Computed values

According to r2SCAN meta-GGA, monoclinic Rb2Ag2F9 (space group Cm) has a density of 3.96 g/cm³, an energy above competing phases of 56 meV/atom and a cohesive energy of 2.90 eV/atom. According to r2SCAN meta-GGA, cubic LiBeSb (space group F-43m) has a density of 4.50 g/cm³, an energy above competing phases of -9 meV/atom and a cohesive energy of 2.98 eV/atom. At the r²SCAN+rVV10 level, CsFeSe2 (space group C2/c) shows a density of 4.53 g/cm³, an energy above competing phases of -65 meV/atom and a cohesive energy of 3.75 eV/atom. At the r²SCAN+rVV10 level, orthorhombic TlBr (space group P2_12_12_1) shows a density of 7.19 g/cm³, an energy above competing phases of 30 meV/atom and a cohesive energy of 2.84 eV/atom. Experimentally, TlBr (Pm-3m) has a density of 7.54 g/cm³ (single crystal, 240 K) and a cohesive energy of 2.4 eV per atom.